| Crystal | System | Method | Remark | Result |
|---|---|---|---|---|
| gaseous Ge(NMe2)4 | name: tetrakis(dimethylamino)germane | r2SCAN-D4//ωB97X-D3(BJ) | not checked against measurements | VIE 6.79 eV; IE_ad 6.73 eV |
| gaseous AlMe(NEtMe) | name: (ethylmethylamido)(methyl)aluminium | PBE0-D3(BJ)//ωB97X-D3(BJ) | not checked against measurements | VIE 7.14 eV; IE_ad 5.91 eV; electron affinity (vertical) 0.57 eV; electron affinity E(optimized neutral) − E(optimized anion) 0.91 eV; anion vertical detachment energy 1.16 eV |